First-principles data

In the lab, BaGe2 (orthorhombic, Pnma) shows a band gap of 1.0 eV. hybrid DFT (HSE06) predicts that ThSi2-type barium digermanide has a computed energy band gap of 0.0 eV.

LDA+SOC predicts that Co3Ni2Si5 (space group P4/mmm) has a computed energy band gap of 0.0 eV.